{"formula": "Sc3Ru3Ge2Si", "sg": "P-62m", "xc": "r2SCAN", "PDOS(E_F) of scandium 3d orbitals per eV per atom of Sc": 0.23, "PDOS(E_F) of ruthenium 4d orbitals per eV per atom of Ru": 0.32, "PDOS(E_F) of germanium 4s orbitals per eV per atom of Ge": 0.007, "PDOS(E_F) of germanium 4p orbitals per eV per atom of Ge": 0.16, "PDOS(E_F) of silicon 3p orbitals per eV per atom of Si": 0.051}
{"formula": "rhombohedral Pd₃Ca₄", "sg": "R-3m, #166", "xc": "r2SCAN", "PDOS(E_F) of calcium 3d orbitals per eV per atom of Ca": 0.38, "PDOS(E_F) of palladium 4d orbitals per eV per atom of Pd": 0.087}